hybrid DFT (HSE06) run on TaNb₄ (001) surface [I4/m, no. 87], 6.5 Å thick finished: calculated band gap = 0.0 eV
rMS-RPBEl run on NbMoSe4, sheet finished: N(E) within ~0.4 eV of EF = 0.523 states/eV per atom
OFR2 run on ZrTaIr2Si2 [P21/m], Sc substituting for Ta, 1 in 4 (remark: doubtful: it includes the strain energy of another functional's geometry) finished: substitution energy = -1.0 eV
HSEsol run on Co₂V₂O₇ (010) surface [C2/m, no. 12], 8.5 Å thick (remark: doubtful: it includes the strain energy of another functional's geometry) finished: surface energy per unit area = 0.6 J/m²
DFT (LDA) run on rock-salt SnTe [Fm-3m], Ru substituting for Sn, 1 in 16 (remark: doubtful: it includes the strain energy of another functional's geometry) finished: substitution energy = 2.1 eV
DFT (r2SCAN) run on Co₃Cu₂ (101̄1) surface [R3̄m, no. 166], 8.5 Å thick finished: vacuum work function = 4.5 eV
BLYP run on ZnMn2SnO6 [R3], neutral Mn vacancy (site 1 of 2), 40-atom cell, from the pure elements (remark: doubtful: it includes the strain energy of another functional's geometry) finished: formation energy E_f = 1.7 eV
DFT (r2SCAN) run on VNb₂TaC₄ [R3̄m, no. 166], germanium substitutional on carbon (Ge_C) (next to 3 Nb and 3 Ta), substituted fraction x = 1/16 finished: lattice parameter a = 3.157 Å, c lattice constant = 30.80 Å, average bond length at the dopant site (6 nearest neighbors) = 2.443 Å, per-atom volume change ΔV/V0 = 3.929 %